DFT results

- HfV2N [P4/nmm]: vdW-DF-cx volume per atom 12.7 Å³/atom
- MgCdZnO3 [P-3m1], -1% uniaxial strain along [0001]: r²SCAN-L strain-induced change in total energy 0.744 meV/atom, uniaxial stress (tension positive) -2.322 GPa
- NaAg2AlCl6 [R3]: hybrid DFT (HSE06) lowest zone-center optical phonon frequency (negative if imaginary) 15.20 cm^-1
- PoGa2S4 [I4/m]: DFT (LDA) second-order elastic constant C13 13.45 GPa, second-order elastic constant C33 104.3 GPa, second-order elastic constant C44 18.84 GPa, ν_VRH 0.165, longitudinal wave speed cL in a polycrystal 3.379 km/s, shear sound speed (polycrystalline) 2.141 km/s
- WNb2Si2 [P4/mbm]: DFT (LDA) computed electronic band gap 0.00 eV
- BaSr2Sb2 [P-3m1]: evGW@r²SCAN computed lowest direct bandgap 1.961 eV
- NaOsF6 [R-3]: DFT (r2SCAN) (remark: without LO-TO splitting) highest Γ-point phonon frequency 683 cm^-1
- PbSi5 [C2/m], -1.2% biaxial strain in the (001) plane: DFT (LDA) computed electronic band gap 0.00 eV
- LaAg2Al2 [I4/mmm], +0.75% biaxial strain in the (110) plane: SCAN+rVV10 volume per atom 21.1 Å³/atom
- K2Li3I5 [C2/m]: MACE-MPA-0 (machine-learned potential) E_form -1.44 eV per atom
- In2AsPSe6Te2 [P1]: PET-OMat-S (machine-learned potential) E_form -0.18 eV per atom
- BaBiBO4 [C2/m]: DFT (r2SCAN) lowest zone-center optical phonon frequency (negative if imaginary) 47.53 cm^-1, mean high-frequency relative permittivity 3.812, mean long-wavelength refractive index 1.952
- Mg2SrWO6 [C2/m], on the lattice of Cd2SrWO6: rev-vdW-DF2 computed electronic band gap 2.15 eV
- SiPtO4 [P2/m]: MACE-MPA-0 (machine-learned potential) (remark: doubtful) volume per atom 9.7 Å³/atom
- ScTiP2 [R-3m]: MACE-MPA-0 (machine-learned potential) second-order elastic constant C44 123.5 GPa, ν_VRH 0.193, longitudinal wave speed cL in a polycrystal 8.039 km/s, shear sound speed (polycrystalline) 4.960 km/s, θD^el 637.3 K
- PtRu3 [Pm-3m]: DFT-PBEsol E_form 0.06 eV per atom
- CaLi2SiSTe3 [Cm]: DFT-PBEsol volume per atom 25.1 Å³/atom
- Sr2CaRuO6 [I4/m]: SevenNet-0 (machine-learned potential) (remark: without LO-TO splitting) highest Γ-point phonon frequency 698 cm^-1
- In3AlN3Sb [P3m1]: DFT (r2SCAN) E_form -0.06 eV per atom
- SrTeF6 [C2/m]: hybrid DFT (HSE06) (remark: without LO-TO splitting) highest Γ-point phonon frequency 569 cm^-1
- Pd5Ag3 [Cmmm]: WC DOS near EF (about ±0.2 eV) 0.853 states/eV per atom
- BeZnSeTe [R3m], +4.5% uniaxial strain along [1-100]: DFT (LDA) computed electronic band gap 0.99 eV
- La3YBi4 [Cmmm]: r²SCAN+rVV10 DOS near EF (about ±0.2 eV) 0.099 states/eV per atom
- YRhPt [Imma], on the lattice of LaRhPt: DFT-PBEsol DOS near EF (about ±0.2 eV) 0.880 states/eV per atom, direction-averaged Drude plasma frequency 3.998 eV, orientation-averaged ρλ product 11.94 10⁻¹⁶ Ω m²
- Ba2LuAgO4 [P4/mmm], on the lattice of Ba2ScAgO4: DFT (r2SCAN) lowest zone-center optical phonon frequency (negative if imaginary) 55.66 cm^-1
- Sc2InGaN4 [R3m]: AM05 computed lowest direct bandgap 1.340 eV
- La5YO9 [P31m]: r²SCAN+D3(BJ) hole effective mass (harmonic mean over directions) 2.421 m_e
- wurtzite MgTe [P63mc], +1.5% biaxial strain in the (0001) plane: DFT (LDA) strain-induced change in total energy 2.850 meV/atom, mean biaxial stress (tension positive) 0.915 GPa
- MgHg3S4 [P3m1], +6.75% shear strain between [1-100] and [0001]: MACE-MPA-0 (machine-learned potential) strain-induced change in total energy 4.544 meV/atom, shearing stress 0.845 GPa
- In2Ga2As3P [C2]: DFT (LDA) E_form -0.27 eV per atom
- Ge4C [C2/m]: DFT-PBEsol E_form 0.37 eV per atom
- CdSnS2 [P4/mmm]: hybrid DFT (HSE06) DOS near EF (about ±0.2 eV) 0.122 states/eV per atom